Simulation summary

| formula | space group | system | theory | calculated direct gap Eg,dir [eV] |
|---|---|---|---|---|
| monoclinic CaAl₂O₄ (monocalcium aluminate) | P2₁/m | +0.8% biaxial strain parallel to (001) | DSH | 8.751 |
| AlSiP | R3m | +2.25% biaxial strain in the (11-20) plane, other dimensions held | vdW-DF-cx | 1.705 |